Formula & Space group & Functional & Result \\
\hline
SrZrTiIr$_{2}$ & I$\bar{4}$m2 & DFT-r2SCAN & field gradient Vzz (Ir) -30.9 ×10²¹ V/m²; field gradient's asymmetry (Ir) 0.18; quadrupole coupling size (Ir) 611 MHz; highest NQR line (Ir) 307 MHz \\
Y$_{2}$IrZn & P2$_{1}$/m & DFT-r2SCAN & field gradient Vzz (Ir) 16.2 ×10²¹ V/m²; field gradient's asymmetry (Ir) 0.63; quadrupole coupling size (Ir) 320 MHz; highest NQR line (Ir) 170 MHz \\
MnIrS$_{3}$ & R$\bar{3}$ & DFT-r2SCAN & field gradient Vzz (Ir) 3.75 ×10²¹ V/m²; field gradient's asymmetry (Ir) 0.00 \\
Fe$_{5}$Ni$_{2}$Pt & I4/mmm & DFT-r2SCAN & field gradient Vzz (Pt) 1.98 ×10²¹ V/m²; field gradient's asymmetry (Pt) 0.00 \\
Au$_{2}$SnBi & Pmmn & r2SCAN+rVV10 & field gradient Vzz (Au) -13.3 ×10²¹ V/m²; field gradient's asymmetry (Au) 0.19; quadrupole coupling size (Au) 176 MHz; highest NQR line (Au) 88.4 MHz \\
VNi$_{2}$Ir$_{2}$ & C2/m & DFT-r2SCAN & field gradient Vzz (Ir) -6.16 ×10²¹ V/m²; field gradient's asymmetry (Ir) 0.50; quadrupole coupling size (Ir) 122 MHz; highest NQR line (Ir) 63.2 MHz \\
PtBe$_{12}$ & I4/mmm & DFT-r2SCAN & field gradient Vzz (Pt) 4.77 ×10²¹ V/m²; field gradient's asymmetry (Pt) 0.00 \\
Ti$_{2}$MnPtSb$_{2}$ & R3m & DFT-r2SCAN & field gradient Vzz (Pt) -3.42 ×10²¹ V/m²; field gradient's asymmetry (Pt) 0.00 \\
OsSe$_{2}$ (osmium diselenide) & C2/m & r2SCAN+rVV10 & field gradient Vzz (Os) 18.3 ×10²¹ V/m²; field gradient's asymmetry (Os) 0.05; quadrupole coupling size (Os) 381 MHz; highest NQR line (Os) 190 MHz \\
La4AuSe3 & P2/c & r2SCAN+rVV10 & field gradient Vzz (Au) 8.84 ×10²¹ V/m²; field gradient's asymmetry (Au) 0.29; quadrupole coupling size (Au) 117 MHz; highest NQR line (Au) 59.2 MHz \\
PrAuAl & Pnma & DFT-r2SCAN & field gradient Vzz (Au) -7.56 ×10²¹ V/m²; field gradient's asymmetry (Au) 0.95; quadrupole coupling size (Au) 100 MHz; highest NQR line (Au) 57.0 MHz \\
RbLiHgBr$_{4}$ & P2$_{1}$/m & r2SCAN+rVV10 & field gradient Vzz (Hg) 28.6 ×10²¹ V/m²; field gradient's asymmetry (Hg) 0.92; quadrupole coupling size (Hg) 267 MHz; highest NQR line (Hg) 151 MHz \\
Hf2IrZn & P21/m & DFT-r2SCAN & field gradient Vzz (Ir) 32.3 ×10²¹ V/m²; field gradient's asymmetry (Ir) 0.29; quadrupole coupling size (Ir) 637 MHz; highest NQR line (Ir) 323 MHz \\
Y$_{2}$AgAu & P4/mmm & DFT-r2SCAN & field gradient Vzz (Au) -4.94 ×10²¹ V/m²; field gradient's asymmetry (Au) 0.00; quadrupole coupling size (Au) 65.3 MHz \\
Y$_{3}$Ir$_{2}$Pd & P4/mmm & DFT-r2SCAN & field gradient Vzz (Ir) 3.36 ×10²¹ V/m²; field gradient's asymmetry (Ir) 0.00; quadrupole coupling size (Ir) 66.4 MHz; highest NQR line (Ir) 33.2 MHz \\
Ta$_{4}$Nb$_{4}$Au & I4/mmm & DFT-r2SCAN & field gradient Vzz (Au) 8.52 ×10²¹ V/m²; field gradient's asymmetry (Au) 0.00; quadrupole coupling size (Au) 113 MHz; highest NQR line (Au) 56.3 MHz \\
Sc8Fe2Pt & C2/m & DFT-r2SCAN & field gradient Vzz (Pt) 43.5 ×10²¹ V/m²; field gradient's asymmetry (Pt) 0.44 \\
LaRhAu$_{2}$ & C2/c & DFT-r2SCAN & field gradient Vzz (Au) -26.9 ×10²¹ V/m²; field gradient's asymmetry (Au) 0.38; quadrupole coupling size (Au) 356 MHz; highest NQR line (Au) 182 MHz \\
AuSb & Cmcm & r2SCAN+rVV10 & field gradient Vzz (Au) -14.2 ×10²¹ V/m²; field gradient's asymmetry (Au) 0.74; quadrupole coupling size (Au) 188 MHz; highest NQR line (Au) 102 MHz \\
Cu2HgI4 & P-42m & r2SCAN+rVV10 & field gradient Vzz (Hg) -1.95 ×10²¹ V/m²; field gradient's asymmetry (Hg) 0.00 \\
ScHfNb & P4/nmm & DFT-r2SCAN & field gradient Vzz (Sc) 0.73 ×10²¹ V/m²; field gradient's asymmetry (Sc) 0.00; quadrupole coupling size (Sc) 3.89 MHz; highest NQR line (Sc) 0.834 MHz \\
Sr$_{2}$MgIr$_{2}$ & Immm & DFT-r2SCAN & field gradient Vzz (Ir) -16.4 ×10²¹ V/m²; field gradient's asymmetry (Ir) 0.64; quadrupole coupling size (Ir) 324 MHz; highest NQR line (Ir) 173 MHz \\
CaMg$_{8}$Ir$_{4}$ & I4/mmm & DFT-r2SCAN & field gradient Vzz (Ir) -44.1 ×10²¹ V/m²; field gradient's asymmetry (Ir) 0.09 \\
EuPtAl$_{2}$Ge & I4mm & DFT-r2SCAN & field gradient Vzz (Pt) -9.13 ×10²¹ V/m²; field gradient's asymmetry (Pt) 0.03 \\